First-principles data

At the r²SCAN level, Ta2Al [I41/amd] shows a shear modulus of 63.4 GPa, a Young's modulus of 170 GPa, a Poisson ratio of 0.34, a density of 12.6 g/cm³, a hydrostatic bulk modulus of 180 GPa and a universal anisotropy index of 7.7. When Ta2Al (P42/mnm) is measured, the density is 12.774 g/cm³ (X-ray).